Computed values

crystal & space group & method & remark & result \\
\hline
PdAg & Pmmn & r2SCAN meta-GGA & - & field gradient Vzz (Pd) 0.56 ×10²¹ V/m²; field gradient's asymmetry (Pd) 0.88; quadrupole coupling size (Pd) 8.94 MHz; highest NQR line (Pd) 2.41 MHz; field gradient Vzz (Ag) -1.21 ×10²¹ V/m²; field gradient's asymmetry (Ag) 0.87 \\
tetragonal Zr4NiZn & I422 & r2SCAN meta-GGA & - & nearest neighbours (Ni–Zn) 2.55 Å; nearest neighbours (Zr–Zn) 2.83 Å \\
monoclinic nickel tetrafluoride & C2/m & r2SCAN+U+rVV10 & - & mean electron effective mass 2.50 electron masses \\
rhombohedral ordered AuSb0.5As0.5 & R-3m & r2SCAN meta-GGA & - & wavelength (dip in reflectance) 490 nm; reflectance (dip in reflectance) 72 % \\
orthorhombic La2PtAu & Amm2 & r2SCAN meta-GGA & - & electrons per atom (filled shells, La 5d) 2.1; band centre from the Fermi level (filled shells, La 5d) -2.40 eV; electrons per atom (filled shells, La 4f) 0.2; band centre from the Fermi level (filled shells, La 4f) -2.34 eV; electrons per atom (filled shells, Pt 5d) 9.0; band centre from the Fermi level (filled shells, Pt 5d) -3.18 eV \\
monoclinic NdGaGe2O7 & P2_1/c & HSE06 hybrid DFT & 4f levels left out & theoretical band gap 4.97 eV \\
tetragonal Ba2MgAu3Sn4 & P-4m2 & r2SCAN meta-GGA & - & mean interband ε2 from 800 to 2500 nm 23 \\
tetragonal Pt7ZnBi2P2 & I4/mmm & r2SCAN meta-GGA & - & field gradient Vzz (Bi) -15.4 ×10²¹ V/m²; field gradient's asymmetry (Bi) 0.00; quadrupole coupling size (Bi) 157 MHz; highest NQR line (Bi) 26.2 MHz; field gradient Vzz (P) -2.32 ×10²¹ V/m²; field gradient's asymmetry (P) 0.00 \\
alpha-BaZn2As2 & Pnma & r2SCAN meta-GGA & - & mean Bader charge (Ba) 1.36 e; mean Bader charge (Zn) 0.47 e; mean Bader charge (As) -1.15 e \\
monoclinic Ca4PdPt & C2/c & r2SCAN meta-GGA & - & electrons per atom (filled shells, Pd 4d) 9.7; band centre from the Fermi level (filled shells, Pd 4d) -3.03 eV; electrons per atom (filled shells, Pt 5d) 9.6; band centre from the Fermi level (filled shells, Pt 5d) -2.89 eV \\
monoclinic LiHo3Ge2O8F2 & C2/c & r2SCAN meta-GGA & - & distance to the next valence band 0.00 eV \\
monoclinic C11H9F2N3O2 & P2_1 & r2SCAN+rVV10 & - & electrons per atom (filled shells, C 2p) 2.6; band centre from the valence band top (filled shells, C 2p) -4.82 eV; electrons per atom (filled shells, H 1s) 0.7; band centre from the valence band top (filled shells, H 1s) -5.29 eV; electrons per atom (filled shells, O 2p) 4.4; band centre from the valence band top (filled shells, O 2p) -3.54 eV \\
triclinic HgGeF5 & P-1 & HSE06 hybrid DFT & - & theoretical band gap 3.69 eV \\
tetragonal BaRhIrGa2 & I-4m2 & r2SCAN meta-GGA & metallic, and in good metals electrons carry most of the heat & electronic thermal conductivity by Wiedemann Franz at 300 K 22 W/(m K); bulk over shear modulus 1.49; longitudinal sound speed 3.58 km/s; transverse sound speed 2.13 km/s; mean sound speed 2.36 km/s; Debye temperature 256 K; minimum lattice thermal conductivity 0.58 W/(m K) \\
orthorhombic CoNi3 & Pmm2 & r2SCAN meta-GGA & - & states at the Fermi level per eV per atom of its element (Co 3d) 1.09; states at the Fermi level per eV per atom of its element (Ni 3d) 1.27 \\
Li4Dy3YS8 & R-3m & r2SCAN meta-GGA & - & distance to the next valence band 0.06 eV \\